Simulation summary

Formula	Space group	Method	Lightness (L*)	a* (CIELAB colour)	CIE b*	Chroma C*
BaPd₂GeAs	I4/mmm, tetragonal	r²SCAN	73	1	6	6
Pd₂InBi	Pbcm, orthorhombic	r²SCAN	84	1	6	6
CaLaSn	P4/nmm, tetragonal	r²SCAN	73	3	-6	7
NiAlP	F-43m	r²SCAN	70	1	-5	5